DFT results

Q: What does optB88-vdW//r²SCAN+rVV10 give for dichlorobis(cyclopentadienyl)hafnium adsorbed on a full inhibitor layer of butanethiol (bound by BuSH → C4H9S* + ½ H2; 6.1 per nm²), less one molecule per cell, on clean W(110) (in-plane cell area 1.48 nm²) (remark: not checked against measurements; the reference layer relaxed to a lower form)?
A: The molecular adsorption energy (negative if bound) is -0.84 eV.

Task: estimate the transition-state theory on r²SCAN+rVV10 result for bis(ethylcyclopentadienyl)ruthenium adsorbed on a full inhibitor layer of (dimethylamino)trimethylsilane (bound by SiMe3(NMe2) → SiC5H14N* + ½ H2; 2.0 per nm²) on bare Cu(100) (1.01 nm² cell, gas at 10 Pa) (remark: not checked against measurements; crowded by its periodic images; with estimated vibrations).
Answer: log10 of the equilibrium fractional coverage by the intact molecule, ignoring reactions (250 °C) -7.4

Task: estimate the transition-state theory on rev-vdW-DF2//r²SCAN+rVV10 result for MoO2Cl2 adsorbed on a full inhibitor layer of methanesulfonic acid (bound by MeSO3H → CH3SO3* + ½ H2; 5.6 per nm²), less one molecule per cell, on TiN (100), bare (supercell area 1.78 nm², p_gas = 10 Pa) (remark: not checked against measurements; its electronic state is in doubt; with estimated vibrations).
Answer: log10 of the equilibrium fractional coverage by the intact molecule, ignoring reactions (400 °C) -6.6

Task: estimate the r²SCAN+rVV10 result for the reaction [C2H6N]* + MoO2Cl2 → Cl* + [C2H6N]MoO2Cl at a full inhibitor layer of (dimethylamino)trimethylsilane (bound by SiMe3(NMe2) + F* → C2H6N* + SiC3H9F; 2.5 per nm²) on a-HfO₂ with 6.7 F/nm² (in-plane cell area 1.19 nm²) (remark: not checked against measurements; one patch of a glass that a learned potential made; the slab has a lower form).
Answer: reaction energy (from the separated reactants to the adsorbed products) -0.32 eV and reaction energy (from the separated reactants to the separated products) -0.59 eV

Q: What does transition-state theory on ωB97M-V//r²SCAN+rVV10 give for the reaction O-[C3H9Si]* + SiH2I2 → O-SiH2I* + [C3H9Si]I at a full inhibitor layer of (dimethylamino)trimethylsilane (bound by SiMe3(NMe2) + H* → SiC3H9* + C2H7N; 2.8 per nm²), less one molecule per cell, on amorphous SiO2 with 4.1 OH per nm² (1.45 nm² cell, gas at 10 Pa) (remark: not checked against measurements; one patch of a glass that a learned potential made; the slab has a lower form; with estimated vibrations)?
A: The log10 of the rate constant of the reaction from the adsorbed state in s⁻¹ (400 °C) is -5.1.

Q: What does transition-state theory on rev-vdW-DF2//r²SCAN+rVV10 give for the reaction Hf(NMe2)4 → C8H23HfN4* + H* (by C-H scission; Hf(NMe2)4 = tetrakis(dimethylamido)hafnium) at a full inhibitor layer of (dimethylamino)trimethylsilane (bound by SiMe3(NMe2) → SiC5H14N* + ½ H2; 2.2 per nm²) on bare Ru(10-10) (0.92 nm² cell, gas at 10 Pa) (remark: not checked against measurements; its electronic state is in doubt; r2SCAN+rVV10's magnetism here may be an artefact; with estimated vibrations)?
A: The log10 of the reverse rate constant in s⁻¹ (250 °C) is 9.7 and the log10 of the reaction probability per collision (250 °C) is -9.7.

Task: estimate the ωB97M-V//r²SCAN+rVV10 result for the reaction [C4H9S]* + HfCl4 → Cl* + [C4H9S]HfCl3 at a full inhibitor layer of butanethiol (bound by BuSH + NH2* → C4H9S* + NH3; 3.4 per nm²) on NH₂/H-terminated Si(100)-(2×1) (one of each per dimer, all NH₂ on the same side of the dimer row) (in-plane cell area 1.18 nm²) (remark: not checked against measurements; an unconfirmed saddle).
Answer: transition-state energy (relative to the separated reactants) 0.42 eV and activation barrier (from the adsorbed state) 1.39 eV